Calculated properties

PdAgCu4Sn2 (space group Pm), neutral tin on the copper site (Sn_Cu) (site 1 of 4), 32-atom cell
functional: r2SCAN+SOC
density of electronic states g(E) within roughly 0.4 eV on either side of the Fermi level: 0.266 states/eV per atom

SrIr (space group Pnma)
functional: r2SCAN meta-GGA
density of electronic states g(E) within roughly 0.4 eV on either side of the Fermi level: 0.505 states/eV per atom

Sc4SbP2S (space group Cmmm)
functional: DFT (PBEsol)
density of electronic states g(E) within roughly 0.4 eV on either side of the Fermi level: 0.295 states/eV per atom
shear modulus (VRH average): 60.32 GPa
Young's modulus (Voigt–Reuss–Hill average): 149.5 GPa
max. Γ phonon freq. (computed cell): 324.1 cm^-1
ΔE_mix vs. Cmmm Sc4Sb3S and Cmmm Sc4P3S: 51.11 meV/atom
Poisson's ratio (Voigt–Reuss–Hill average): 0.239

Ni3Ti-type TiPt3, zinc dopant on a platinum site (Zn_Pt) (site 2 of 2), 1 in 24
functional: mBEEF
density of electronic states g(E) within roughly 0.4 eV on either side of the Fermi level: 0.520 states/eV per atom

Y3As2Bi (space group P-3m1), neutral Bi-on-As antisite, 24-atom cell
functional: r2SCAN meta-GGA
density of electronic states g(E) within roughly 0.4 eV on either side of the Fermi level: 0.158 states/eV per atom

Sc3HfPd4 (space group R-3m), tungsten dopant on a hafnium site (W_Hf), 1 in 4
functional: OFR2
density of electronic states g(E) within roughly 0.4 eV on either side of the Fermi level: 0.770 states/eV per atom

CaScS2 (space group R-3m), Mg substituting for Ca, 1 in 7
functional: DFT (PBEsol)
density of electronic states g(E) within roughly 0.4 eV on either side of the Fermi level: 0.401 states/eV per atom

Ni2In3 (space group P-3m1), Cu substituting for Ni, 1 in 12
functional: r2SCAN meta-GGA
density of electronic states g(E) within roughly 0.4 eV on either side of the Fermi level: 0.317 states/eV per atom

NbSnS2Se2 (space group P-3m1), neutral selenium monovacancy (V_Se), 24-atom cell
functional: HSE12s
density of electronic states g(E) within roughly 0.4 eV on either side of the Fermi level: 0.143 states/eV per atom

TaWS2Se2 (space group R3m), Te substituting for Se (next to 3 W), 1 in 8
functional: r2SCAN+D3(BJ)
remark: doubtful: the average over energy may be far from the value at the Fermi level itself, and can even change the other way
density of electronic states g(E) within roughly 0.4 eV on either side of the Fermi level: 0.336 states/eV per atom

PtAg3 (space group P-6m2), gallium dopant on a platinum site (Ga_Pt), 1 in 9
functional: HSE06 hybrid DFT
density of electronic states g(E) within roughly 0.4 eV on either side of the Fermi level: 0.269 states/eV per atom

NbW2SnS8 (space group P3m1), bismuth dopant on a tungsten site (Bi_W) (site 2 of 2), 1 in 6
functional: rVV10
density of electronic states g(E) within roughly 0.4 eV on either side of the Fermi level: 0.364 states/eV per atom

Ba2Ag3GaAl4 (space group C222), strontium dopant on a barium site (Sr_Ba), 1 in 6
functional: DFT (PBEsol)
density of electronic states g(E) within roughly 0.4 eV on either side of the Fermi level: 0.547 states/eV per atom

A15 Nb3Sn, gallium dopant on a tin site (Ga_Sn), 1 in 8
functional: DFT (PBEsol)
density of electronic states g(E) within roughly 0.4 eV on either side of the Fermi level: 1.167 states/eV per atom

Ti2VMo2 (space group R-3m)
functional: HSE06 hybrid DFT
density of electronic states g(E) within roughly 0.4 eV on either side of the Fermi level: 0.874 states/eV per atom

Y4SnN2S (space group P-6m2), selenium dopant on a sulfur site (Se_S), 1 in 4
functional: HISS
density of electronic states g(E) within roughly 0.4 eV on either side of the Fermi level: 0.279 states/eV per atom

MoPt6Pd (space group P4/mmm), neutral palladium on the molybdenum site (Pd_Mo), 32-atom cell
functional: HSE06 hybrid DFT
density of electronic states g(E) within roughly 0.4 eV on either side of the Fermi level: 0.810 states/eV per atom

Ca2Ni4ZnP3 (space group C222), selenium dopant on a phosphorus site (Se_P) (5-fold site), 1 in 9
functional: r2SCAN+SOC
density of electronic states g(E) within roughly 0.4 eV on either side of the Fermi level: 0.485 states/eV per atom

famatinite-type Cu3AsSe4, rhodium dopant on a copper site (Rh_Cu) (site 1 of 2), 1 in 12
functional: r2SCAN meta-GGA
density of electronic states g(E) within roughly 0.4 eV on either side of the Fermi level: 0.380 states/eV per atom

TiTa2Nb6 (space group C2/m)
functional: r2SCAN+SOC
density of electronic states g(E) within roughly 0.4 eV on either side of the Fermi level: 1.337 states/eV per atom

NbRu3Ge2 (space group P4/mmm), neutral germanium monovacancy (V_Ge), 24-atom cell
functional: HSE06 hybrid DFT
density of electronic states g(E) within roughly 0.4 eV on either side of the Fermi level: 0.419 states/eV per atom

NbFeIr2 (space group P4/mmm)
functional: DFT (PBEsol)
density of electronic states g(E) within roughly 0.4 eV on either side of the Fermi level: 0.771 states/eV per atom
electron spin polarization in an energy window around EF: -29.84 %
largest atomic spin magnetic moment: 1.220 μ_B

TiPdNi4 (space group F-43m), iron dopant on a palladium site (Fe_Pd), 1 in 4
functional: AM05
density of electronic states g(E) within roughly 0.4 eV on either side of the Fermi level: 1.132 states/eV per atom
electron spin polarization in an energy window around EF: -22.38 %
net spin magnetization integrated over the cell: 5.437 μ_B
largest atomic spin magnetic moment: 3.022 μ_B

Nb2IrRh (space group P4/mmm), neutral interstitial hydrogen (H_i), 32-atom cell
functional: DFT (PBEsol)
density of electronic states g(E) within roughly 0.4 eV on either side of the Fermi level: 0.778 states/eV per atom